First-principles data

HSE06 run on CaRhO6Br in P312, #149 finished: CBM effective mass = 1.31 m_e
MS1 run on TiO2-II in Pbcn finished: calculated min. direct gap = 2.995 eV; vs lab value: TiO2 (anatase, I41/amd): smallest direct gap 3.5 eV
LDA run on Cs3TeO3F3 in R3 finished: calculated min. direct gap = 2.887 eV
r²SCAN run on In3Ga2N5 in I-4m2 finished: hole eff. mass (directional harmonic avg.) = 0.152 m_e, G_H = 71.73 GPa, polycrystalline Young's modulus (Hill) = 187.0 GPa, elastic stiffness coefficient c11 = 278.7 GPa, elastic stiffness coefficient c12 = 63.47 GPa
PBEsol run on tantalum boride TaB2 in R-3m, #166 finished: E_form = -0.7 eV atom⁻¹; vs lab value: TaB2 (P6/mmm): formation enthalpy -209.2 kJ/mol (298 K)
WC run on MoRu2 in C2/m finished: average DOS within approximately ±0.2 eV of the Fermi level = 0.840 states/eV per atom
r²SCAN run on cesium neptunium iodide Cs2NpI6 in Fm-3m, #225 finished: total magnetic moment per atom = 0.3 μB/atom
MS-PBEl run on Al2GaP2As in I4mm, #107 finished: volume = 17 Å³/atom
r²SCAN run on Mg2Ti2Ir2InAl in P-4m2, -1% biaxial strain in the (001) plane finished: hole eff. mass (directional harmonic avg.) = 0.666 m_e, median energy of optical excitations = 2.655 eV, strain energy = 1.426 meV per atom, average in-plane stress (σ_xx + σ_yy)/2 (tensile > 0) = -1.376 GPa
r²SCAN run on monoclinic WO3 in P21/c, #14, under biaxial strain of +1.5% in the (010) plane finished: CBM effective mass = 0.37 m_e; vs lab value: unstrained WO3 (P21/c): electron mass 0.9 m_e (298 K, approximate value)
PBEsol run on Na2MoF6 in P-31m finished: volume = 14 Å³/atom
rMS-RPBEl run on Hf2RuAl3 intermetallic in P63/mmc, #194, +1.2% strain applied along the [11-20] axis finished: average DOS within approximately ±0.4 eV of the Fermi level = 0.737 states/eV per atom
N12 run on La2Pd3PtAgGa3 in Cm, #8, under biaxial strain of -3% in the (001) plane finished: average DOS within approximately ±0.4 eV of the Fermi level = 0.503 states/eV per atom
vdW-DF-cx run on zirconium tantalum nitride Zr4TaN4 in I4/m, #87, under biaxial strain of +3% in the (001) plane finished: average DOS within approximately ±0.2 eV of the Fermi level = 0.408 states/eV per atom
PBEsol run on sphalerite ZnSe, initial structure: R3m finished: E_form = -0.7 eV atom⁻¹; vs lab value: formation enthalpy -0.8836 eV/atom (α, 298.15 K, third-law evaluation, transpiration vapour pressure)
AM05 run on BaAgAlF6 in P312, at 3 GPa finished: CBM effective mass = 0.61 m_e
r2SCAN+D4 run on rubidium magnesium antimonide RbMg4Sb3 in P4/mmm, #123 (remark: without LO-TO splitting) finished: highest phonon wavenumber at q = 0 (without LO–TO splitting) = 281 cm⁻¹
PBEsol run on Ta7Mo intermetallic in P4/mmm, #123 finished: average DOS within approximately ±0.2 eV of the Fermi level = 1.202 states/eV per atom
PBEsol run on TaTi3Si4C8 in R3m, at 6 GPa finished: volume = 11 Å³/atom
vdW-DF-cx run on V2PtAuNi8 in P-4m2 (remark: doubtful: it includes the strain energy of another functional's geometry) finished: E_form = -0.1 eV atom⁻¹
r²SCAN run on strontium cadmium antimonide SrCd2Sb2 in P-3m1, #164 finished: bulk modulus B_0 = 43 GPa
HSE06+D3 run on WCl6 in R-3, +2.25% shear strain between [1-100] and [11-20] (remark: doubtful) finished: CBM effective mass = 1.35 m_e
HSE06+D3 run on δ-GaSe in P63mc, +1.2% uniaxial strain along [1-100] finished: average transverse strain = -0.159 %
AM05 run on vanadium tungsten oxide V2WO8 in Cmm2, #35, under biaxial strain of +1% in the (001) plane finished: calculated bandgap energy = 0.8 eV
SCAN run on CrPt intermetallic in P4/mmm, #123 finished: total magnetic moment per atom = 0.0 μB/atom
PET-MAD-S 1.6 (machine-learned potential) run on TaV2N3 in R32 finished: E_form = -1.4 eV atom⁻¹
SOGGA run on Nb4Au3 intermetallic in P6/mmm, #191 finished: average DOS within approximately ±0.2 eV of the Fermi level = 0.921 states/eV per atom
PBEsol run on ordered In0.6Al0.4P0.8As0.2 in R3m, #160 finished: volume = 24 Å³/atom
HSE06+D3(BJ) run on CO2 in C2/c, #15, at 3 GPa finished: calculated bandgap energy = 8.4 eV
OFR2 run on Ta2Cu intermetallic in Fmmm, #69, fixed Ta2Au cell finished: calculated bandgap energy = 0.0 eV
r²SCAN run on rubidium aluminum sulfide RbAlS2 in P42/m, #84 finished: E_form = -1.5 eV atom⁻¹
optB86b-vdW+U run on molybdenum selenide MoSe3 in Cmcm, #63 finished: average DOS within approximately ±0.2 eV of the Fermi level = 0.501 states/eV per atom